First-principles data

reaction Rh(C2H4)2(acac)* → Rh(C2H4)(acac)* + C2H4* on Rh(100), acac: acetylacetonate; r2SCAN+rVV10//rev-vdW-DF2 (remark: the same calculation in rev-vdW-DF2 missed its lab check; DFT didn't follow the whole path); E_TS − E_IS, with the adsorbed reactant as initial state 0.16 eV; transition-state energy relative to the gas-phase reactant -3.58 eV
Mo(C6H6)2(a) → Mo(C6H6)(a) + C6H6(a) on the molybdenum (111) surface; rev-vdW-DF2 (remark: this method missed its lab check; the path may rise further; only an estimate, as no saddle converged); E_TS − E_IS, with the adsorbed reactant as initial state 1.56 eV; transition-state energy relative to the gas-phase reactant 0.14 eV
reaction Ir(C2H4)2(acac)* → Ir(C2H4)2* + acac* on Ir(111) precovered with 7.4 Si per nm², 1.61 nm² cell, acac: acetylacetonate; r2SCAN+rVV10//rev-vdW-DF2 (remark: the same calculation in rev-vdW-DF2 missed its lab check on clean surfaces' barriers); E_TS − E_IS, with the adsorbed reactant as initial state 0.32 eV; transition-state energy relative to the gas-phase reactant -3.56 eV
reaction Co(CO)3(NO)* → Co(CO)3* + NO* on Si-terminated CoSi2(111) whose surface already holds 5.4 CH3 per nm², 1.12 nm² cell; r2SCAN+rVV10//rev-vdW-DF2 (remark: the same calculation in rev-vdW-DF2 missed its lab check on clean surfaces' barriers; the surface itself rearranges); E_TS − E_IS, with the adsorbed reactant as initial state 0.32 eV
the reaction SiHI2* → SiI2* + H* on Ru/Si-terminated CsCl-type RuSi(110) precovered with 10.3 Si per nm², 0.97 nm² cell; RPBE//rev-vdW-DF2 (remark: the saddle has no imaginary mode on a rigid slab; the barrier may be too low, as DFT didn't follow the whole path); E_TS − E_IS, with the adsorbed reactant as initial state 0.99 eV; reverse activation barrier from the separately adsorbed products 1.68 eV; ΔE_TS relative to the clean surface (gas-phase reference for both) 1.13 eV
reaction HfCpCl3* → HfCl3* + (Cp)* on Hf/N-terminated HfN(100); r2SCAN+rVV10//rev-vdW-DF2 (remark: the same calculation in rev-vdW-DF2 missed its lab check; DFT didn't follow the whole path); E_TS − E_IS, with the adsorbed reactant as initial state 0.84 eV; transition-state energy relative to the gas-phase reactant -3.22 eV
MoCl4* dissociation into MoCl3* and Cl* on the Si-terminated (112) surface of tetragonal MoSi2 with 7.3 preadsorbed H atoms per nm², 1.24 nm² cell; RPBE//rev-vdW-DF2 (remark: the layer rearranges into a higher form than its reference, and a lower one may exist); E_TS − E_IS, with the adsorbed reactant as initial state 0.10 eV; transition-state energy relative to the gas-phase reactant -0.27 eV; ΔE_TS relative to the clean surface (gas-phase reference for both) 0.94 eV
the reaction Cu(cyclo[CCHCHCHCH])(P(CH3)3)* → Cu(P(CH3)3)* + cyclo[CCHCHCHCH]* on Al/Cu-terminated η2-CuAl(001) (axes b < c < a); rev-vdW-DF2 (remark: this method missed its lab check); E_TS − E_IS, with the adsorbed reactant as initial state 0.73 eV
the reaction CH3OH* → CH3O* + H* on Ru(10-15) precovered with 8.9 O per nm², 1.35 nm² cell; RPBE//rev-vdW-DF2 (remark: the layer rearranges into a higher form than its reference, and a lower one may exist; the search may have missed a lower arrangement of the layer); E_TS − E_IS, with the adsorbed reactant as initial state 1.43 eV; reverse activation barrier from the separately adsorbed products 0.99 eV; ΔE_TS relative to the clean surface (gas-phase reference for both) 0.89 eV
CH2C(O)CHCO(a) → CH2C(CH)O(a) + CO(a) on the platinum (111) surface; rev-vdW-DF2 (remark: this method missed its lab check); E_TS − E_IS, with the adsorbed reactant as initial state 0.91 eV
fragmentation of surface-bound Mo(NH3)P into surface-bound MoP and NH3 on the (001) face of beta-Mo2N terminated by molybdenum and nitrogen; RPBE//rev-vdW-DF2; E_TS − E_IS, with the adsorbed reactant as initial state 0.97 eV
the reaction AlH2Cl* → AlH2* + Cl* on Al/Cu-terminated θ-CuAl2(101); r2SCAN+rVV10//rev-vdW-DF2 (remark: the same calculation in rev-vdW-DF2 missed its lab check); E_TS − E_IS, with the adsorbed reactant as initial state 0.15 eV; transition-state energy relative to the gas-phase reactant -1.58 eV